First-principles data

tetragonal Hf3SnS8 (hafnium tin sulfide) (space group I-42m); SevenNet-l3i5 (machine-learned potential); formation energy -1.07 eV per atom
hexagonal TiCo6Ge4Si2 (space group P-6m2); vdW-DF-cx; formation energy -0.42 eV per atom
cubic ScNiP (scandium nickel phosphide) (space group F-43m); r2SCAN; formation energy -1.15 eV per atom
trigonal intermetallic PtCu2Al6 (space group P-3m1); rVV10 (remark: doubtful: it includes the strain energy of another functional's geometry); formation energy -0.40 eV per atom
orthorhombic Pt3HgO6 (platinum mercury oxide) (space group Cmmm); PBEsol; formation energy -0.60 eV per atom
Nb2SeTe3, sheet; r2SCAN (remark: doubtful: it includes the strain energy of another functional's geometry); formation energy -0.62 eV per atom
trigonal Ge2Al2O5 (space group P-3m1); PBE (remark: doubtful: it includes the strain energy of another functional's geometry); formation energy -1.74 eV per atom
mattagamite (CoTe2); rev-vdW-DF2; formation energy -0.20 eV per atom [observed: formation enthalpy = -19.5 kcal/mol, or -0.282 eV/atom (measured at 603-723 K, corrected to 298 K with estimated heat capacity change, emf cell)]